DFT-r2SCAN predicts that an O atom (bonded to 3 Ga; 2.86 Å from the defect) at an O vacancy holding one H (charge -1; as H on metal; the missing O was bonded to 3 Ga; nearest metals Ga at 2.0 Å, Ga at 2.0 Å, Ga at 2.6 Å, Ga at 2.7 Å and Ga at 3.0 Å) in amorphous form of Ga2O3 (remark: such values missed their lab check; a learned potential made the glass; metals trap two of the electrons) has a C_Q(¹⁷O) of 5.18 MHz and a quadrupolar asymmetry of 0.55.
r2SCAN+rVV10 gives HfCp(NMe2)3 adsorbed on Si(111), with one Cl on each top Si atom (molecular adsorption, coverage 0.87 nm⁻²) (remark: the gap nearly closes, so it's sensitive to the cell and method) a net charge of the adsorbed species by Bader partitioning of 0.04 e and an E_vac(after adsorption) − E_vac(before adsorption) of -0.11 eV.
r2SCAN+rVV10//rev-vdW-DF2 gives the Si2Cl6* → 2 SiCl3* step on the Si-terminated Mo3Si(110) surface at a precoverage of 3.0 N(CH3)2 per nm² (in-plane cell area 1.35 nm²) (remark: the same calculation in rev-vdW-DF2 missed its lab check on clean surfaces' barriers; the layer rearranges into a higher form than its reference, and a lower one may exist; no saddle was found on the path; it binds differently on the clean surface; the clean surface's value is doubtful) a coverage-induced shift of the proposed path's energy maximum (vs. clean surface, gas-phase reference) of 0.98 eV.
PBEsol ΔSCF on r2SCAN+rVV10 geometries predicts that an O atom (in C6H5CoO; bonded to C) of the adsorbed product of the step CoCp(CO)2 → Co(C5H5)(CO)* + CO* on pristine Cu(110) (coverage 0.93 × 10¹⁴ cm⁻²) (remark: its lab check passed, but had no case like this; the product may have lower forms) has an EB(O 1s) (EF = 0, calibrated to one experimental line) of 531.29 eV.
DFT-HSE06 gives vanadium substituting for aluminum in ordered Ga0.875Al0.125As [F-43m] (alloy with ordered site occupancies) (remark: this method missed its lab check) a highest thermodynamically stable charge state of 0.00 e and a lowest stable charge state of -1 e.
HSE06 on r2SCAN geometries predicts that Ni substituting for Al at an a-type threading edge dislocation (TED) in aluminum nitride (AlN) [P63mc] (Burgers vector 1/3⟨11-20⟩, line along [0001], glide plane (1-100), core structure: 4 ring, one defect per 10.0 Å of line) (remark: not checked against measurements) has a charge transition level ε(-1/-2) in the bulk, relative to the VBM of 4.77 eV.
r2SCAN+rVV10//rev-vdW-DF2 gives the TiSi(210) surface reaction SiBr2I2* → SiBr2I* + I* (Si-terminated slab, cell edges b < c < a) (remark: not checked against measurements; an adsorbate has partly split) a surface reaction energy ΔE, each adsorbate in its own cell of -0.89 eV.
rev-vdW-DF2 predicts that the band of the symmetric Rh-O stretch of O bonded to C and three Rh (mixed with the motion of the slab's own bonds; skeletal bend at Rh bonded to O and 9 Rh; one mode per cell) at the reacting site before the step OMe* → O* + CH3* (earlier: OMe is adsorbed alone) on bare Rh(111) surface (in-plane cell area of 1.0 nm²) (remark: such values missed their lab check in r2SCAN+rVV10) has a harmonic frequency of 319 1/cm.
HISS gives interstitial O in HfZrO4 [Pc] (net spin 0 μB at charge +2 and 1 μB at charge +1, in a metastable form at charge +1) (remark: one charge is never the lowest (negative U)) a mass-weighted atomic displacement between the relaxed +2 and +1 charge states of 3.80 amu^½ Å and a peak atomic displacement for the +2/+1 charge-state pair of 0.48 Å.
DFT-HSE06 gives nickel substituting for titanium (NiTi) in anatase titania (total magnetic moment 1 μB for q = +1 and 0 μB for q = 0) (remark: the same atoms are lower as another defect; the host itself traps this carrier about as well) an ε(0/+) − Ev of 0.82 eV and an Ec − ε(0/+) of 2.85 eV.
r2SCAN+rVV10 gives oxygen-substituted layered hexagonal Al0.75Sc0.25N, held flat, with O on 6.25% of anion sites and charge-compensating vacancies on 2.08% of cation sites (epitaxially strained to the (0001) plane of the wurtzite phase at +2% biaxial strain, single Al35Sc12N45O3 SQS) an average QTAIM atomic charge of Al of 2.52 e, an average QTAIM atomic charge of Sc of 1.88 e, an average QTAIM atomic charge of N of -2.35 e and an average QTAIM atomic charge of O of -1.62 e.
ωB97M-V/SMD//B3LYP-D4 predicts that the solution-phase oxidation by HO2⁻ of the Ge–Si linkage in Ge(OH)3–SiH3 (a cluster mimicking SiGe, with water as solvent) (stepwise oxidative pathway, 1 M etchant, 3 added explicit waters) (remark: this method missed its lab check; ωB97M-V's barriers for Ge and SiGe are far above those from measured etch rates) has a Gibbs energy of activation at 25 °C taken as the largest increase from the reactants or any preceding minimum on or off the reaction path of 79.2 kJ mol⁻¹ and a lg(k/s⁻¹) per bond from Eyring theory at 25 °C and c(etchant) = 1 mol/L of -1.1.
r2SCAN+rVV10 predicts that a single Nb adatom on Ag(100) (remark: this method missed its lab check on metal adatoms) has an Ead, free-atom reference (negative for exothermic adsorption) of -2.851 eV.
LDA on r2SCAN+rVV10 geometries gives a free-standing wurtzite (P6_3mc) ZnO(0001) slab with 7 cation layers (2×2 cell, with 2 × (OH⁻ added on the positive face and H⁺ added on the negative face), doped with 2 N for O and 1 O vacancy per 36 Å² cell, dopants in the outermost cation layer at the polarization's positive face) (remark: the same calculation in r2SCAN+rVV10 missed its lab check; unsure, as the film's gap is nearly or fully closed in r2SCAN+rVV10 with the dopants in the middle) a dopant segregation energy ΔE_seg from the middle of the film (negative when favoured) of -1.946 eV per N.
DFT-r2SCAN predicts that Hf at the bcc Mo Σ17 (530)[001] symmetric tilt grain boundary (area per solute atom of 0.87 nm²) (remark: only its sign was checked against measurements) has a ΔW_sep per solute atom (Rice-Wang), solute at the most stable site of either fracture surface, negative for embrittlement of -0.30 eV and an areal change in separation energy caused by the solute, for the most favorable site on either fracture surface of -0.06 J/m².
optB88-vdW//rev-vdW-DF2 predicts that the reaction Ti(N(CH3)2)3Cp(g) + 2 H2(g) + 2 SiH4(g) → TiSi2(s) + 3 HCN(g) + 8 CH4(g) (remark: this method missed its lab check, putting depositions too far uphill) has a ΔE_rxn (electronic) of -1.45 eV, a free energy change of the reaction at 200 °C, 1 bar of each gas of -5.46 eV, a free energy change of the reaction at 300 °C, 1 bar of each gas of -6.35 eV and a free energy change of the reaction at 400 °C, 1 bar of each gas of -7.21 eV.
rev-vdW-DF2 gives the transition state for diffusion of S into the Al/Co-terminated CoAl(110) surface (1.5 S atoms/nm², between its most stable site on the surface and that 2.15 to 4.3 Å deep) (remark: the saddle leads to a state with a displaced host atom) a vertical position of S above the clean surface's outermost atoms of -4.10 Å, a closest sulfur–cobalt contact distance of 1.94 Å, a closest sulfur–aluminum contact distance of 2.04 Å and a net Bader charge of S of -1.48 e.
DFT-r2SCAN predicts that the (01-11) surface of SiO2 [P3121] (α-quartz structure, 16.7 Å slab, relaxed in the 1×1 cell, cut between atomic planes 0.94 Å apart, with O outermost on both sides, for the Si atom 0.92 Å below the outermost atom) (remark: the slab may have begun to change phase, so it may depend on the thickness; the clean faces are a reconstruction, which may need heat to form; may depend on the slab's thickness; the indices depend on the axes' setting, which may be turned 180° about c from the usual one) has an out-of-plane displacement Δz from the bulk site (positive outward) of -0.52 Å, a lateral displacement relative to the bulk-terminated position of 0.40 Å, a QTAIM atomic charge of 3.23 e and a minimum Si-O distance of 1.612 Å.
HSE06-D3(BJ) on r2SCAN+rVV10 geometries gives SnSSe(S-Sn-Se)/HfSe2, halfway between AbC AbC and AbC BcA, SnSSe on top and its atoms listed from the bottom (stacking written from the bottom layer up, anion sites capitalized, lattice mismatch fully accommodated by strain) (remark: not checked against measurements; sensitive to the layer spacing, which this method didn't relax) an energy difference ΔE from the AbC AbC configuration of 39.05 meV per unit cell.
DFT-r2SCAN predicts that InN (space group P6_3mc) doped with 4.5×10²⁰ cm⁻³ of S replacing 1.39% of the N atoms (neutral dopants arranged periodically, fixed undoped r2SCAN cell, without spin-orbit interaction) (remark: the same calculation in HSE06 missed its lab check) has an optical band gap widening of the undoped host with the same number of electrons in the rigid-band model of 1.357 eV, a Drude effective mass of the dopant-free host with as many conduction electrons, modelled with rigid bands of 0.334 m_e and a bare plasma frequency ωp of the pristine host under rigid-band n-type doping to the same carrier density of 1.36 eV.
HSE06 on r2SCAN geometries predicts that an O atom (neighbours Ga at 1.91 Å (which has 3 O), Zn at 1.93 Å (4 O), Zn at 2.00 Å (4 O), Zn at 2.00 Å (4 O); 3.81 Å from the defect) at an O vacancy holding one H (charge 0; as H on metal; the missing O was bonded to 1 In, 1 Ga and 1 Zn; nearest metals Ga at 2.1 Å, Zn at 2.2 Å, In at 2.2 Å, Zn at 3.3 Å and Zn at 3.5 Å) in amorphous In-Ga-Zn-O (In:Ga:Zn = 1:3:6) (remark: not checked against measurements; a learned potential made the glass; it may ionize in a larger cell; this form is never the stable one in HSE06) has a one-third of the trace of the ¹⁷O hyperfine tensor of -80.6 MHz, a smallest-magnitude principal value of the ¹⁷O hyperfine tensor of -70.7 MHz, an oxygen-17 principal hyperfine parameter A of intermediate magnitude of -71.1 MHz and an oxygen-17 principal hyperfine parameter A of largest magnitude of -99.9 MHz.
ωB97M-V/SMD//B3LYP-D4 predicts that the first reaction intermediate in the hydrolytic scission of the Si–O linkage of Si(OH)F2–OSiH3 (modelling SiO2) by H2O in water (2 further explicit waters, in pure water, associative path; at this point: adduct) has a Wiberg bond index of the Si–O bond to the leaving group of 0.69, an IAO net charge q(Si) of the central atom of 1.96 e and a partial charge on the leaving oxygen from intrinsic atomic orbital analysis of -1.02 e.
DFT-HSE06 predicts that the palladium interstitial (Pd(i)) in trigonal tellurium (chemical potentials referenced to the elemental phases) (remark: an unsure finite-size correction; a lower state may be missing; a hybrid suits this metal reservoir poorly; not checked against measurements) has a midgap formation energy of -0.07 eV, a favoured charge state with the Fermi energy at the middle of the band gap of 0.00 e, a formation energy in the +2 charge state with the Fermi level at the valence band maximum of -0.14 eV and a formation energy in the 0 charge state with the Fermi level at the valence band maximum of -0.07 eV.
DFT-r2SCAN predicts that diffusion of the pair of substitutional Sb and a vacancy on Si sites along the coherent interface of C54 TiSi2(001) with O-terminated α-quartz SiO2(0001) (1 surface cells matched to 1, twisted by 0.1°, SiO2 under -2.9% and -3.4% strain, shortest axis taken as a and longest as c) (remark: this method missed its lab check; an idealized interface) has an E_seg relative to the same defect in bulk TiSi2 (negative = bound) of -2.71 eV.